Simulation summary

amorphous SiO₂ surface with an OH density of 4.1 nm⁻², reaction O-H* + Hf(MeCp)2Me(OMe) → O-Hf(MeCp)2Me* + MeOH (Hf(MeCp)2Me(OMe) = methoxo(methyl)bis(methylcyclopentadienyl)hafnium) at a full inhibitor layer of acetic acid (bound by AcOH + OH* → C2H3O2* + H2O; 3.4 per nm²), less one molecule per cell,, 1.45 nm² periodic slab, gas held at 10 Pa by transition-state theory on r²SCAN+rVV10 (remark: not checked against measurements; one patch of a glass that a learned potential made; the slab has a lower form; with estimated vibrations) -> log10 of the site-normalized net reaction rate in s⁻¹ at 150 °C, with competing channels neglected -3.5, log10 of the site-normalized net reaction rate in s⁻¹ at 250 °C, with competing channels neglected -3.6, log10 of the site-normalized net reaction rate in s⁻¹ at 350 °C, with competing channels neglected -3.6
decomposition of surface-bound CCHCHCHCHC to 2 surface-bound CHCHC fragments on the Ir(111) facet by optB88-vdW//rev-vdW-DF2 (remark: not checked against measurements) -> ΔE of reaction with adsorbates at infinite separation 0.59 eV
gaseous Si2, name: disilicon by r²SCAN-D4//ωB97X-D3(BJ) -> adiabatic ionization energy (AIE) 7.83 eV
AlMo₃ (Pm3̄n), migration of the oxygen interstitial, H₂O/H₂ atmosphere at 1 bar per gas, treated as a dilute solid solution with no compound precipitation by r²SCAN+rVV10 + harmonic transition-state theory on rescaled r²SCAN geometries and vibrations (remark: not checked against measurements) -> log₁₀ of the permeability Φ (atoms m⁻¹ s⁻¹) at 100 °C -15.2, log₁₀ of the permeability Φ (atoms m⁻¹ s⁻¹) at 400 °C 0.8, log₁₀ of the permeability Φ (atoms m⁻¹ s⁻¹) at 800 °C 8.4
one N2 molecule on free-standing monolayer 1H-MoS2 with one Mo vacancy by rev-vdW-DF2 on r²SCAN+rVV10 geometries (remark: r2SCAN+rVV10 missed its lab check on the few such cases measured) -> energy of physisorption (negative if energetically favourable) -0.093 eV
IrF₆ + SiCl₄ → IrClF₅ + SiCl₃F ligand-exchange transition state in the gas phase, quartet path, step 1 of 2 by ωB97X-D3(BJ) -> absolute value of the imaginary frequency 259 cm⁻¹, bond length d_F–Cl of the additional bond between the two reacting species 2.33 Å, Mayer bond order (MBO) of the additional F–Cl bond linking the reactants 0.26, Σq_Hirshfeld (atoms of reactant 1) -0.30 e, α minus β electron population on the first reactant's atoms 2.40
an adlayer of Cp on N-terminated ε-TaN(10-11), 1.96 nm² cell by rev-vdW-DF2 (remark: a forced packing, past saturation) -> work function of the adsorbate-covered surface at 4.1 per nm² 3.68 eV, Bader net charge per adsorbed species (mean) at 4.1/nm² -0.66 e
isolated neutral Cl–Sn diatomic system, ΔE = E_pair − ΣE_atom, lowest electronic state identified by scalar-relativistic MP2 (remark: not checked against measurements) -> energy relative to the separated atoms at R = 0.4 Å 2861.2 eV, energy relative to the separated atoms at R = 0.45 Å 2074.2 eV, energy relative to the separated atoms at R = 0.6 Å 915.8 eV, energy relative to the separated atoms at R = 0.7 Å 544.2 eV, energy relative to the separated atoms at R = 0.8 Å 328.8 eV, energy relative to the separated atoms at R = 0.9 Å 207.2 eV
tetragonal (P42/nmc) ZrO2 with Ca on 9.38% of the cation sites and compensating vacancies on 4.69% of the O sites, stress-free, one quasi-random Zr29Ca3O61 cell by HSE06 (remark: not checked against measurements; the tetragonal cell is distorted, and is tetragonal only on average) -> one third of the trace of the optical dielectric tensor 4.54
YNiGa2 (Cmcm), r2SCAN structure, axes a < c < b by HSE06 + Boltzmann transport with a constant relaxation time (remark: the same calculation in r2SCAN missed its lab check on Hall coefficients for a constant mean free path; so anisotropic that a polycrystal's value can lie far from the mean) -> low-field Hall coefficient R0 for H ∥ a at T = 295 K 0.752 ×10⁻¹⁰ m³/C, low-field Hall coefficient R0 for H ∥ b at T = 295 K 3.70 ×10⁻¹⁰ m³/C, weak-field ordinary Hall constant at 295 K for a c-axis field (positive if hole-like) 3.82 ×10⁻¹⁰ m³/C, 295 K ordinary Hall coeff. (low field, avg. over directions, − for electrons, + for holes) 2.76 ×10⁻¹⁰ m³/C
outdiffusion of atomic fluorine at the aluminum/nickel-terminated NiAl(110) surface, 1.4 F/nm², most stable site at 2.15–4.3 Å depth → most stable site at depth ≤ 2.15 Å by BEEF-vdW + harmonic transition-state theory on rescaled rev-vdW-DF2 geometries and vibrations (remark: not checked against measurements) -> log₁₀(k/s⁻¹) at 200 °C 10.5, log₁₀(k/s⁻¹) at 300 °C 10.9, log₁₀(k/s⁻¹) at 400 °C 11.2
free-standing ZrO₂ slab (parent phase: polar orthorhombic Pca21, orientation: (011), cation layers: 8), polar axis [001], (1×2) surface cell of 76 Å² with 1 × (OH⁻ adsorbed on the P+ surface, H⁺ on the P− surface) by r²SCAN+rVV10 (remark: not checked against measurements) -> average bond length d_avg in cation layer 7 counted from the face on the positive side of the polarization 2.139 Å, average bond length d_avg in cation layer 8 counted from the face on the positive side of the polarization 2.076 Å
clean Si(001)-(2×1), reaction PH3(g) → PH2* + H* (dissociative adsorption; PH2 goes to the Si atom and H to the C atom) at the two atoms of one dimer (bare Si and bare C), slab model with a 2.36 nm² lateral cell by transition-state theory on RPBE//r²SCAN+rVV10 (remark: r2SCAN+rVV10 missed its lab check on barriers; the adsorbed state is at another site) -> log10 k (s⁻¹) for barrier crossing from the adsorbed state, 400 °C 6.0, log10 k (s⁻¹) for barrier crossing from the adsorbed state, 600 °C 7.5, log10 k (s⁻¹) for barrier crossing from the adsorbed state, 800 °C 8.5, log10 k (s⁻¹) for barrier crossing from the adsorbed state, 1000 °C 9.1
Al adatom on Ru(0001), non-reacted adsorption configuration by PBEsol (remark: the same calculation in r2SCAN+rVV10 missed its lab check) -> adatom binding energy Eb, free-atom reference (positive = bound) 4.50 eV
HfSiO4 (I41/amd), B on Si's site by HSE06 (remark: a charge may not be stable; not checked against measurements) -> zero-phonon energy for electron capture at a centre of charge 0 6.05 eV, lattice relaxation energy for electron capture by the 0 charge state 1.49 eV, mean energy of the phonons coupled to electron capture by a center of charge 0 74 meV, Huang–Rhys factor (lower bound) for electron capture in the 0 charge state 20.2, classical activation energy for non-radiative electron capture by a centre of charge 0 3.49 eV, emission peak energy for radiative electron capture in charge state 0 4.56 eV
amorphous Al₂O₃ with 7.2 F/nm², reaction Al(OCH3)* + F* + CH3OH(g) → Al(OCH3)2* + HF(g) at a top Al atom (originally bonded to 2 O and 2 F), periodic surface cell, 1.11 nm² in area by RPBE//r²SCAN+rVV10 (remark: not checked against measurements; one patch of a glass that a learned potential made; the surface is metastable, as it has a lower form) -> ΔE_uptake of the ligand 0.28 eV
CH on Al₃Sc(111) with mixed Al/Sc termination, slab area 1.16 × 10⁻¹⁴ cm² per cell by rev-vdW-DF2 (remark: not checked against measurements; lies above a mixture of thinner and denser layers in rev-vdW-DF2) -> E_f per adsorbate at 5.2 nm⁻² (average, referenced to CH₄(g) and H₂(g)) 1.20 eV
(110)-oriented rock-salt MgO/BeO superlattice, 2 cation planes alternating with 2, P1 cell under zero external stress by r²SCAN+rVV10 (remark: not checked against measurements; the rock-salt cell is probably only metastable) -> Be-site ECoN 3, maximum atomic displacement of Be relative to its ideal position 1.12 Å, maximum atomic displacement of O relative to its ideal position 0.37 Å
rutile SnO2 (P42/mnm), Al on Sn's site, charge +1, spin 1, about C1 symmetry, nucleus: Sn with 6 O at 2.06 to 2.08 Å, 4.67 Å from the atom with the most spin by DD-PBE0 on HSE06 geometries (remark: the isotropic part lacks core polarization) -> ¹¹⁹Sn isotropic hyperfine parameter 11.3 MHz, anisotropic part (A∥ − a)/2 of the ¹¹⁹Sn hyperfine interaction -0.66 MHz
1,2,4-triazole adsorbed on TiN(111), with a full layer of O in the places of the next N, non-dissociative adsorption, θ = 1.08 nm⁻² by vdW-DF2 (remark: an idealized termination; a bond of the surface opens) -> shortest bond from adsorbate N to surface Ti 2.16 Å
amorphous phase of In-Ga-Zn-O with 1:3:6 cation stoichiometry, O atom (bonded to 1 In and 3 Zn at 1.93 to 2.14 Å), no defects, quench #3 by r²SCAN with semicore states (remark: such values missed their lab check; a learned potential made the glass) -> nuclear quadrupole coupling constant C_Q of ¹⁷O -2.09 MHz
amorphous phase of In-Ga-Zn-O with 5:1:3 cation stoichiometry, O atom (bonded to 2 In and 1 Zn; to 2 In, 1 Ga and 1 Zn without the defect; 1.75 Å from the defect) at an O vacancy (charge 0; the missing O was bonded to 3 In and 1 Zn; nearest metals In at 1.7 Å, In at 1.9 Å, Zn at 2.2 Å, In at 2.7 Å and In at 3.5 Å) by LAK on r²SCAN geometries (remark: such values missed their lab check; a learned potential made the glass) -> nuclear quadrupole coupling constant C_Q of ¹⁷O 2.83 MHz
sinoite (disilicon dinitride oxide), copper-for-silicon substitution (Cu_Si), charge -1, spin 1, about C1 symmetry, nucleus: Cu with 1 O at 1.82 Å and 3 N at 1.87 to 1.91 Å, part of the defect and with the most spin by DD-PBE0 on HSE06 geometries (remark: not checked against measurements) -> e²Qq/h for ⁶³Cu -50.2 MHz
AlIr (Pm3̄m), cobalt-for-iridium substitution (Co_Ir) by PBEsol -> on-site magnetic moment of the Co point defect, component along the net moment of the supercell 0.91 μB